{"formula": "HfSTe", "sg": "P3m1, No. 156", "case": "2D slab, 2L", "xc": "GGA-PBE", "density of states within about 0.2 eV of the Fermi energy [states/eV per atom]": 0.213}
{"formula": "HfZr3CN3", "sg": "Pmmm, No. 47", "case": "neutral antisite hafnium on the zirconium sublattice (site 1 of 2), 32-atom supercell, elemental reference states", "xc": "PET-MAD-S 1.6 (machine-learned potential)", "formation enthalpy [eV]": -0.01}
{"formula": "TiWTaC3", "sg": "P3m1", "case": "(11-20) surface, 9.2 Å film", "xc": "r²SCAN", "work function [eV]": 4.04}
{"formula": "(110)-oriented CoFe surface", "sg": "Pm-3m, No. 221", "case": "film 15.4 angstroms in thickness", "xc": "GGA-PBEsol", "remark": "doubtful", "calculated electronic band gap [eV]": 0.00, "experimental value": "bulk CoFe (phase not stated): band gap = 0 eV (metallic, no gap)"}
{"formula": "In2GaAlN4", "sg": "P3m1, No. 156", "case": "cadmium at the aluminum position, 1 out of 4", "xc": "GGA-PBEsol", "substitutional energy [eV]": 4.67}
{"formula": "molybdenum disulfide", "case": "2D slab", "xc": "GGA-PBE", "ionization potential [eV]": 5.95}
{"formula": "HfZrSe2Te2", "sg": "P2/m, No. 10", "case": "2D slab, 2L", "xc": "r2SCAN+D3(BJ)", "mean NN distance [Å]": 2.743, "thickness between the outermost atoms [Å]": 10.24, "average interlayer distance d [Å]": 6.586}
{"formula": "ferroselite (iron diselenide)", "case": "(010) facet, film 8.7 angstroms in thickness", "xc": "r²SCAN", "remark": "doubtful", "ionization potential [eV]": 5.10}